Computed values

## Ru(Me-amd)2(CO)2 adsorbed on Ru(0001) precovered with 5.7 NH per nm², 1.59 nm² cell, Me-amd: N,N'-dimethylacetamidinate
rev-vdW-DF2 results
shortest Ru_ads–Ru_surf distance: 2.77 angstrom
d(N_ads–Ru_surf), shortest: 2.14 angstrom
d(H_ads–Ru_surf), shortest: 2.01 angstrom
d(C_ads–Ru_surf), shortest: 2.02 angstrom
longest C–N bond in the adsorbed species: 1.48 angstrom
intra-adsorbate C–C bond length: 1.51 angstrom